When C<sub>4</sub>Ta<sub>3</sub>Zr (space group I4/mmm) is calculated with r2SCAN+D3(BJ)+SOC, the density of states within about 0.4 eV of the Fermi level is 0.285 states/eV per atom.

When Au<sub>5</sub>Pd<sub>6</sub>Zn (space group Immm) is calculated with SCAN+rVV10, the density of states within about 0.4 eV of the Fermi level is 0.716 states/eV per atom.

We ran r²SCAN on LaNiCu2 (space group P-1) and found that its volume is 17 Å³/atom.

When neutral Li on the Ir site (Li<sub>Ir</sub>) in F<sub>6</sub>IrLi (space group R-3) (periodic cell with 32 atoms) is calculated with PBEsol, the density of states within about 0.4 eV of the Fermi level is 0.400 states/eV per atom, the spin polarisation near the Fermi level is -78.51 %, the net spin moment of the cell is 4 μB and the largest spin moment on one atom is 1.081 μB.

We ran r²SCAN on the neutral Sc self-interstitial (Sc<sub>i</sub>) in I<sub>12</sub>NiSc<sub>7</sub> (space group R-3) (periodic cell with 40 atoms) and found that its largest shift of a host atom is 0.249 Å.

When La substituting for Pr in PrNi2Ge2 (space group I4/mmm) (1 in 5) is calculated with PBEsol (remark: doubtful), the substitution energy is -0.1 eV.

When Sb incorporated on the Sn sublattice (Sb<sub>Sn</sub>) (6-fold site) in Sn<sub>6</sub>V<sub>6</sub>Y (space group P6/mmm) (1 out of 18) is calculated with vdW-DF2, the density of states within about 0.4 eV of the Fermi level is 0.674 states/eV per atom.

We ran BLYP on Cu<sub>2</sub>P(111) (space group Fm-3m) (film 15.6 angstroms in thickness) and found that its density of states within about 0.2 eV of the Fermi level is 0.450 states/eV per atom.

When Al<sub>3</sub>TaTi<sub>2</sub>(010) (space group Cmmm) (film 17.8 angstroms in thickness) is calculated with optB88-vdW, the density of states within about 0.2 eV of the Fermi level is 0.727 states/eV per atom.

We ran mBEEF on Cr<sub>7</sub>V<sub>6</sub> (space group R-3m) and found that its density of states within about 0.4 eV of the Fermi level is 1.026 states/eV per atom.

We ran PET-MAD-S 1.6 (machine-learned potential) on Al<sub>3</sub>AuRh<sub>2</sub>Zr<sub>3</sub> (space group P-62m) and found that its formation energy is -0.8 eV/atom.

We ran HSE06 on Ca<sub>2</sub>PdPt(110) (space group Fm-3m) (film 9.7 angstroms in thickness) (remark: doubtful) and found that its density of states within about 0.2 eV of the Fermi level is 0.313 states/eV per atom.

When Au incorporated on the Pt sublattice (Au<sub>Pt</sub>) in Ir<sub>2</sub>La<sub>6</sub>NiPt (space group R3) (1 out of 4) is calculated with r²SCAN, the density of states within about 0.4 eV of the Fermi level is 0.765 states/eV per atom.

When LiCd2GaTe4 (space group I-42m) is calculated with PET-MAD-S 1.6 (machine-learned potential), the volume is 32 Å³/atom.

When Ge<sub>3</sub>NbSiTi(100) (space group C2) (film 4.3 angstroms in thickness) is calculated with HSE06 (remark: doubtful), the work function is 4.4 eV.

When Cu<sub>8</sub>Ti (space group I4/mmm) is calculated with r²SCAN, the density of states within about 0.4 eV of the Fermi level is 0.617 states/eV per atom.

When O incorporated on the N sublattice (O<sub>N</sub>) (site 2 of 3) in C<sub>3</sub>N<sub>3</sub>Ti<sub>4</sub>V<sub>2</sub> (space group P3m1) (dopant: O, 16.7%) is calculated with r2SCAN+rVV10, the density of states within about 0.4 eV of the Fermi level is 0.445 states/eV per atom.

We ran PET-OMat-S (machine-learned potential) on P substituting for S in NiRh2S4 (space group I41/amd) (1 in 16) and found that its substitution energy is 0.2 eV.

When H substituting for O in Gd2O3 (space group Ia-3) (1 in 24) is calculated with PBEsol, the substitution energy is 5.4 eV.

We ran HSEsol on the (111) surface of Cs2CeI6 (space group Fm-3m) (20.3 Å film) and found that its electron affinity is 4.5 eV.

When a neutral Ga vacancy (9-fold site) in Lu5Ga3O (space group Fmmm) (36-atom cell, from the pure elements) is calculated with HSE06 (remark: doubtful: it includes the strain energy of another functional's geometry), the formation energy is 2.7 eV.

When Mg2Mo3O8 (space group P63mc) is calculated with r2SCAN+D3(BJ) (remark: doubtful: this method may have relaxed the cell to another structure than the given one), the formation energy is -2.4 eV/atom.

When a neutral Fe vacancy (V<sub>Fe</sub>) in Al<sub>4</sub>CoFe<sub>2</sub> (space group I4/mmm) (periodic cell with 28 atoms) is calculated with MS-B86bl (remark: doubtful: the average over energy may be far from the value at the Fermi level itself, and can even change the other way), the density of states within about 0.4 eV of the Fermi level is 0.632 states/eV per atom.

We ran r²SCAN on Pb substituting for Li in Li2TlAsS4 (space group I-42m) (1 in 8) and found that its lattice constant a is 6.700 Å, its lattice constant c is 8.278 Å, its mean distance from the doped site to its 4 nearest neighbours is 2.882 Å and its change in volume per atom is 2.393 %.

We ran rVV10 on H<sub>4</sub>IP (space group P4/nmm) and found that its calculated band gap is 3.6 eV.

We ran optB86b-vdW on a neutral Ag vacancy (V<sub>Ag</sub>) (site 3 of 3) in Ag<sub>2</sub>Se<sub>3</sub>Sn (space group Fdd2) (24-atom cell, μ<sub>i</sub> = μ<sub>i</sub>(pure element)) (remark: doubtful: it includes the strain energy of another functional's geometry) and found that its formation energy is 0.2 eV.

When CaPb4S5 (space group I4/m) is calculated with PBEsol, the calculated widest gap near the Fermi level is 0.969 eV and the calculated gap between filled and empty levels is 0.969 eV.

When neutral Au on the Sn site (Au<sub>Sn</sub>) in AgAu<sub>3</sub>Sn (space group C2/c) (periodic cell with 30 atoms) is calculated with SG4, the density of states within about 0.4 eV of the Fermi level is 0.302 states/eV per atom.

We ran r²SCAN on Rh<sub>3</sub>V (space group P6<sub>3</sub>/mmc) and found that its lattice constant a is 5.379 Å, its lattice constant c is 4.282 Å, its density is 11.13 g/cm³, its mean distance to the nearest neighbour is 2.641 Å and its shortest distance between two atoms is 2.641 Å.

When neutral Te on the S site (Te<sub>S</sub>) (site 6 of 7) in Mo<sub>2</sub>S<sub>7</sub>TeTi<sub>2</sub> (space group P3m1) (periodic cell with 36 atoms) is calculated with PBEsol+DMFT, the largest lasting moment of a d shell in the paramagnet is 0.332 μB and the largest instantaneous moment of a d shell is 1.741 μB.

When Zr2Ge (space group P-62m) is calculated with PET-OMAD-S (machine-learned potential), the elastic constant C44 is 63.30 GPa, the Poisson's ratio (Hill average) is 0.304, the longitudinal speed of sound in a polycrystal is 5.101 km/s, the transverse speed of sound in a polycrystal is 2.705 km/s and the elastic Debye temperature is 333.3 K.

We ran PBEsol on W incorporated on the Nb sublattice (W<sub>Nb</sub>) (site 1 of 2) in N<sub>6</sub>Nb<sub>2</sub>Ti<sub>3</sub>V (space group Pmm2) (1 out of 8) (remark: doubtful: two programs disagree under PBEsol) and found that its largest spin moment on one atom is 0.425 μB.